Crystal, Symmetry, Case, experimental value, Theory, Calculated E_g^dir [eV]
ZnS, P3m1, -2% biaxial strain in the (11-20) plane, "unstrained ZnS (zinc blende, F-43m): band gap = 3.68 eV (direct, bulk)", r2SCAN, 2.749
PoGa2S4, I4/m, "+3.6% (001) biaxial strain, out-of-plane dimension fixed", -, vdW-DF-cx, 1.976
Bi3AuO6, P2/m, -, -, LAK, 1.624
Al3Ga2P5, R3m, under 1 GPa, -, r2SCAN+rVV10, 2.412